Simulation summary

Calculations on N_Se in freestanding 1L WSe<sub>2</sub> (2H phase, biaxial strain ε = +2%) with dielectric-dependent range-separated hybrid r2SCAN yield a most positive stable charge state of 1 e and a lowest accessible stable charge state q of -1 e.
With hybrid DFT (HSE06), we obtain for Mg on Cu's site in Cu2O (Pn-3m) (remark: a further charge may be stable; this method missed its lab check) a highest stable charge state of 1 e and a lower end of the stable charge-state range of 0.00 e.
Calculations on a bromine dopant on an oxygen site in GaInZnO<sub>4</sub> (R3m) (at the 3a Wyckoff position with 1 Ga + 3 Zn neighbours, average distance 1.98 Å) with r2SCAN with HSE06 band edges (remark: a further charge may be stable; this method missed its lab check) yield a highest stable charge state of 1 e and a lower end of the stable charge-state range of 0.00 e.
Calculations on a tantalum dopant on an aluminum site in α-Al<sub>2</sub>O<sub>3</sub> with hybrid DFT (HSE06) yield a highest stable charge state of 2 e and a lower end of the stable charge-state range of -2 e.
With r2SCAN with HSE06 band edges, we obtain for a potassium dopant on a magnesium site in MgO (remark: a further charge may be stable; this method missed its lab check) a highest stable charge state of 0.00 e and a lower end of the stable charge-state range of -1 e.
With hybrid DFT (HSE06), we obtain for an adatom of Hf on free-standing monolayer 1T-HfSe2 (remark: a further charge may be stable) a most positive stable charge state of 2 e and a lowest accessible stable charge state q of -1 e.
Calculations on Ti on Si's site in HfSiO4 (I41/amd) with hybrid DFT (HSE06) (remark: a charge may not be stable; the carriers may be the host's own; this method missed its lab check) yield a highest stable charge state of 2 e and a lower end of the stable charge-state range of -2 e.
Calculations on Si on Ga's site in CuAu-ordered GaAlAs2 (P-4m2) (an ordered alloy) with hybrid DFT (HSE06) (remark: this method missed its lab check) yield a highest stable charge state of 1 e and a lower end of the stable charge-state range of 0.00 e.
With DD-RSH-CAM, we obtain for C on S's site in 2H-MoS2 (P63/mmc) (remark: a further charge may be stable) a highest stable charge state of 0.00 e and a lower end of the stable charge-state range of -1 e.
With DD-RSH-CAM, we obtain for a zirconium dopant on a gallium site in corundum-type Ga<sub>2</sub>O<sub>3</sub> (remark: this method missed its lab check) a highest stable charge state of 1 e and a lower end of the stable charge-state range of 0.00 e.
Calculations on a manganese dopant on a silicon site in α-Si<sub>3</sub>N<sub>4</sub> (Wyckoff 6c, CN = 4 (N), d<sub>avg</sub> = 1.74 Å) with r2SCAN with HSE06 band edges (remark: a further charge may be stable; this method missed its lab check) yield a highest stable charge state of 1 e and a lower end of the stable charge-state range of -2 e.
Calculations on H on O's site in HfO2 (Pca21) (on the 4a site with 4 Hf + 3 O neighbours at a mean 2.33 Å) with r2SCAN with HSE06 band edges (remark: the carriers may be the host's own; a further charge may be stable; this method missed its lab check) yield a highest stable charge state of 1 e and a lower end of the stable charge-state range of -1 e.